Computed values

* gas-phase dissociative ionization e⁻ + nPrOH → CH3CH2CH2O + H⁺ + 2 e⁻, parent molecule: 1-propanol: ωB97M-V//ωB97X-D3(BJ) 0 K thermochemical threshold energy 17.79 eV
* gas-phase electron-impact dissociative ionization e + FeF(CO)3 → Fe(CO)3⁺ + F + 2e: r²SCAN-D4//ωB97X-D3(BJ) (remark: not checked against measurements; a ground state's spin is unsure) 0 K thermochemical threshold energy 12.02 eV
* dissociative electron capture by Cu(PH3) in the gas phase to form Cu⁻ and PH3: PBE0-D3(BJ)//ωB97X-D3(BJ) (remark: not checked against measurements) 0 K thermochemical threshold energy -0.60 eV
* the gas-phase ion-pair formation e⁻ + SbCl2(SMe) → SbCl(SMe)⁺ + Cl⁻ + e⁻: CCSD(T)//ωB97X-D3(BJ) (remark: not checked against measurements) 0 K thermochemical threshold energy 7.29 eV
* gas-phase ion-pair formation e⁻ + GeH(NMe2)2 → GeH(NMe2)⁺ + NMe2⁻ + e⁻: ωB97M-V//ωB97X-D3(BJ) (remark: not checked against measurements) 0 K thermochemical threshold energy 9.06 eV
* gas-phase ion-pair formation e⁻ + RhCp(C4H6) → RhCp⁻ + 1,3-C4H6⁺ + e⁻, ligand: butadiene: B2GP-PLYP-D3(BJ)//ωB97X-D3(BJ) (remark: not checked against measurements) 0 K thermochemical threshold energy 11.94 eV
* gas-phase dissociative ionization e⁻ + SiPhF2 → SiF2 + Ph⁺ + 2 e⁻: ωB97M-V//ωB97X-D3(BJ) (remark: not checked against measurements) 0 K thermochemical threshold energy 10.10 eV
* the gas-phase dissociative electron attachment e⁻ + MoO2(Me-amd)2 → MoO2(Me-amd)⁻ + Me-amd, Me-amd: N,N'-dimethylacetamidinato: B2GP-PLYP-D3(BJ)//ωB97X-D3(BJ) (remark: not checked against measurements) 0 K thermochemical threshold energy 2.28 eV
* gas-phase dissociative ionization e⁻ + SnH3(OMe) → SnH2(OMe) + H⁺ + 2 e⁻: CCSD(T)//ωB97X-D3(BJ) (remark: not checked against measurements) 0 K thermochemical threshold energy 16.77 eV
* gas-phase dissociative ionization e⁻ + Si(OMe)2(OEt) → Si(OMe)2 + OEt⁺ (rearranged) + 2 e⁻: ωB97M-V//ωB97X-D3(BJ) (remark: not checked against measurements) 0 K thermochemical threshold energy 8.86 eV
* gas-phase negative ion formation via e⁻ + ZrH2F → ZrH2⁻ + F: ωB97M-V//ωB97X-D3(BJ) (remark: not checked against measurements) 0 K thermochemical threshold energy 6.23 eV
* gas-phase electron-impact dissociative ionization e + SiFClI → SiFCl⁺ + I + 2e: B2GP-PLYP-D3(BJ)//ωB97X-D3(BJ) (remark: not checked against measurements) 0 K thermochemical threshold energy 11.33 eV
* process PtF(g) + e⁻ → Pt⁺(g) + F(g) + 2e⁻: r²SCAN-D4//ωB97X-D3(BJ) (remark: not checked against measurements; includes a large, rough spin-orbit shift) 0 K thermochemical threshold energy 12.79 eV
* gas-phase dissociative electron attachment e⁻ + SiPh(OMe)3 → Si(OMe)3⁻ + Ph: PBE0-D3(BJ)//ωB97X-D3(BJ) (remark: not checked against measurements) 0 K thermochemical threshold energy 3.11 eV
* electron-impact ion-pair formation from gas-phase BH2 giving BH⁺ and H⁻: B2GP-PLYP-D3(BJ)//ωB97X-D3(BJ) (remark: not checked against measurements) 0 K thermochemical threshold energy 12.61 eV
* the gas-phase dissociative ionization e⁻ + NbF5(CO) → NbF4(CO) + F⁺ + 2 e⁻: ωB97M-V//ωB97X-D3(BJ) (remark: not checked against measurements) 0 K thermochemical threshold energy 22.62 eV